## unsupported 8-cation-layer (101) slab cleaved from ferroelectric o-Hf0.5Zr0.5O2 (Pca21), polar axis c, Hf and Zr in alternate planes, with 3 H2O taken up on each face and 1 × (H⁺ taken off on the positive face and H⁺ added on the negative face) per 37 Å² cell
r2SCAN+rVV10 results
remark: not checked against measurements
mean M–(μ_3-O) bond distance on the face with negative bound charge: 2.12 Å
average Bader charge of O bonded to 3 cations at the negative polar face: -1.32 e
mean M–(μ_1-OH) distance on the P− side: 2.11 Å
average Bader charge qB of OH attached to 1 cation on the negatively polarised face: -0.70 e
average bond length of OH coordinated to 2 cations on the negatively polarized surface: 2.19 Å
mean Bader charge on OH bonded to 2 cations at the negative polar face: -0.70 e

## unsupported 8-cation-layer (101) slab cleaved from ferroelectric o-ZrO2 (Pca21), polar axis c, with 3 × (O replaced by 2 F) on each face per 37 Å² cell
r2SCAN+rVV10 results
remark: not checked against measurements; it may have no barrier to the lower form; only metastable
mean M–(μ_3-O) bond distance on the face with negative bound charge: 2.12 Å
average Bader charge of O bonded to 3 cations at the negative polar face: -1.29 e

## a free-standing (011) film of 8 cation layers cut from polar orthorhombic (Pca21) HfO2, polar axis c, with 3 NH3 taken up on each face per 37 Å² cell
r2SCAN+rVV10 results
remark: not checked against measurements
mean M–(μ_3-O) bond distance on the face with negative bound charge: 2.08 Å
average Bader charge of O bonded to 3 cations at the negative polar face: -1.30 e
average bond length of OH coordinated to 2 cations on the negatively polarized surface: 2.18 Å
mean Bader charge on OH bonded to 2 cations at the negative polar face: -0.71 e